Simulation summary

[G0W0@ωB97X-D3(BJ)//ωB97X-D3(BJ)] gaseous Zr(MeCp)2Me(OMe), name: methoxo(methyl)bis(methylcyclopentadienyl)zirconium (remark: not checked against measurements): ionization energy of occupied level 25, counted from the highest, degenerate levels grouped = 26.8 eV, ionization energy of occupied level 26, counted from the highest, degenerate levels grouped = 29.2 eV, ionization energy of occupied level 27, counted from the highest, degenerate levels grouped = 35.8 eV
[LAK ΔSCF on r2SCAN geometries] amorphous In-Ga-O with In:Ga = 1:2, Ga atom (with a share of the trapped electrons; neighbours O at 1.90, 1.90 and 1.91 Å; nearest metal Ga at 2.39 Å; 2.25 Å from the defect) at an O vacancy holding one H (charge -1; as H on metal; the missing O was bonded to 3 Ga; nearest metals Ga at 1.9 Å, Ga at 2.2 Å, Ga at 2.5 Å, Ga at 2.5 Å and Ga at 2.9 Å) (remark: not checked against measurements; a learned potential made the glass; metals trap two of the electrons, and in HSE06 such forms are almost never as stable as charge +1; includes a lasting rearrangement of the glass; without the cell's charged background, about 0.2 eV higher per unit of positive charge): Ga 2p core-level shift (CLS) from the mean Ga binding energy in the pristine film = -0.66 eV
[PBEsol] Mo(110) (clean), band of the Si-Cl stretch of Cl bonded to Mo and Si (mixed with the Mo-Si stretch of Si bonded to three Cl and Mo; one mode per cell) at the reacting site after the step SiCl4 → SiCl3* + Cl*, lateral cell size 1.1 nm² (remark: such values missed their lab check in r2SCAN+rVV10; the product may have lower forms): harmonic wavenumber = 380 cm⁻¹
[r2SCAN+rVV10] F-terminated m-HfO2(-111) (18.3 F nm⁻²), reaction Hf* + 4 F* + 4 HNMe2(g) → Hf vacancy + Hf(NMe2)4(g) + 4 HF(g) at a top Hf atom (originally bonded to 6 F; already out on the surface, 6.3 Å from its lattice site), reconstructed surface, 1.31 nm² cell (remark: this method missed its lab check on which materials etch; the surface has many rebuilt forms, and lower ones may exist; the surface is metastable, as it has a lower form): total reaction energy per atom removed = 7.37 eV
[RPBE on r2SCAN geometries] NbN (P-6m2), tin at the nitrogen position, rich limits from the elemental reference phases or the onset of spontaneous vacancy formation, neglecting secondary compound phases (remark: not checked against measurements): heat of solution of bulk tin at the Nb-rich limit = 8.41 eV, heat of solution of bulk tin at the N-rich limit = 10.32 eV
[harmonic transition-state theory on RPBE//rev-vdW-DF2] the reaction Al(CH3CH(CH2)CH3)Cl* → AlCl* + CH3CH(CH2)CH3* on Al-terminated Ni2Al3(10-11) (remark: the barrier may be too low, as DFT didn't follow the whole path): decadic logarithm of the forward rate coefficient in s⁻¹ at 200 °C = 7.1, decadic logarithm of the forward rate coefficient in s⁻¹ at 300 °C = 8.0, decadic logarithm of the forward rate coefficient in s⁻¹ at 400 °C = 8.7, base-10 logarithm of the per-site reverse rate constant in s⁻¹ at 300 °C and unit coverages = 2.7
[DD-PBE0 on HSE06 geometries] rutile GeO2, aluminum at the germanium position adjacent to aluminum at the germanium position, charge -1, spin 1/2, about Cs symmetry, nucleus: O with 2 Ge at 1.85 to 1.87 Å and 1 Al at 1.91 Å, 2.67 Å from the atom with the most spin, mean of 2 alike: ¹⁷O Fermi contact term = -5.18 MHz, A_dip(¹⁷O) (A∥ = A_iso + 2A_dip) = -4.88 MHz, ¹⁷O NQCC = 6.89 MHz, N↑ − N↓ in the atom's Voronoi cell = 0.025 electrons
[PBE0-D3(BJ)/SMD//B3LYP-D4] Si–O bond cleavage in Si(OH)3-OSi(OSiH3)3 (a cluster model of SiO2) by H3PO4 in aqueous solution, 1 M etchant, 3 more waters treated explicitly, associative channel (remark: this method missed its lab check): ΔG of the reactant complex vs. separated reactants (25 °C) = 11.7 kJ mol⁻¹, free energy of the Si–O bond-forming transition state TS1 relative to the isolated reactants at 25 °C = 52.4 kJ mol⁻¹, relative Gibbs energy of intermediate 1 (adduct, 25 °C, separated reactants = 0) = 49.8 kJ mol⁻¹, G_rel of the 2nd TS (H transfer, 25 °C, reference: reactants at infinite separation) = 61.2 kJ mol⁻¹, Gibbs energy ΔG of the 2nd intermediate (addition complex) relative to the infinitely separated reactants at 25 °C = 65.3 kJ mol⁻¹, TS3 free energy vs. free reactants (Si-O bond rupture, 25 °C) = 71.0 kJ mol⁻¹
[HSE06 ΔSCF on r2SCAN+rVV10 geometries] clean monoclinic HfO2(-111) surface, Si atom (bonded to H and 3 N, and to O of the surface) of intact adsorbed SiH(NMe2)3, surface coverage 0.76 nm⁻² (remark: its lab check passed, but had no case like this): Si 2p3/2 binding energy (referenced to the vacuum level of the adsorbate-free surface, calibrated to one measured line) = 107.05 eV
[dielectric-dependent r2SCAN hybrid on r2SCAN geometries] InP (F-43m), Mn_In at the In core of the 90° Shockley partial dislocation, Burgers vector 1/6⟨112⟩, line along ⟨110⟩, glide plane (111), core structure: glide set, with the double-period reconstruction, one defect per 16.7 Å of line (remark: the same calculation in r2SCAN missed its lab check in Si; includes the potential of a charged line, which depends on the cell): binding energy of the defect to the dislocation, positive for attraction, Fermi level 64% of the way from VBM to CBM, charge state +1 at the core vs -1 in the bulk = 0.28 eV
[ωB97X-D3(BJ)] gas-phase protonolysis TS for TaF4I + HI → TaF3I2 + HF, singlet reaction channel: imag. freq. (abs. value) = 812 cm⁻¹, sum of Hirshfeld charges on the atoms of the first reactant = -0.09 e
[HSE06] wurtzite AlN, calcium at the aluminum position adjacent to scandium at the aluminum position, charge 0, spin 1/2, about C1 symmetry, nucleus: Al with 4 N at 1.85 to 1.90 Å, 1.9 Å from the atom with the most spin (remark: the isotropic part lacks core polarization): principal ²⁷Al hyperfine coupling of smallest magnitude = -26.8 MHz, principal ²⁷Al hyperfine coupling of second-largest magnitude = -29.1 MHz, largest-magnitude principal value of the ²⁷Al hyperfine tensor = -29.9 MHz
[r2SCAN+rVV10] (0001)-oriented wurtzite Al0.67Sc0.33N sandwiched between bottom Pt(111) and top W(110) in short circuit, 8 cation planes thick, ordered alloy with zigzag chains of the rarer cation, fcc Pt and bcc W strained to fit the film, abrupt single-domain model, polarized away from the top interface, planes counted from the interface that the polarization points away from (remark: not checked against measurements; an electrode reconstructed): PDOS of cation plane 7 at the Fermi level = 0.0098 per eV per cation, PDOS of cation plane 8 at the Fermi level = 0.020 per eV per cation
[PBEsol] Co (P63/mmc), cleavage through a sheet of Ta on Co sites in the (0001) plane, 4.78 Ta per nm² or 1 per 4 primitive cells of the plane, neutral cell, cut between atomic planes 1.98 Å apart, with Ta on the relaxed surface after cleaving: q_Bader(Ta) = 0.94 e, minimum Ta-Co distance = 2.467 Å, Ta height above the topmost host atom = 0.22 Å, atomic magnetic moment of tantalum = 0.49 Bohr magnetons
[RPBE] 2H-WS2, nitrogen at the sulfur position adjacent to niobium at the tungsten position, 2H polytype, at the measured lattice, charge 0, Cs symmetry, local vibrational mode: the highest of 5: harmonic wavenumber = 614 cm⁻¹
[B3LYP-D4/C-PCM] the first transition state in the aqueous cleavage of the Ga-N bond of GaF2(H2O)-NHGa(OH)2(H2O) (a cluster model of GaN) by HCl, 3 further explicit waters, etchant at 1 mol/L, its parts already together, a path on which the metal first binds the new group; at this point: Ga-Cl forms: d(Ga–N) for the bond to the leaving group = 1.962 Å, unsigned wavenumber of the imaginary mode = 66 cm⁻¹, incipient Ga–Cl bond length = 2.897 Å, forming bond–leaving group bond angle = 80 deg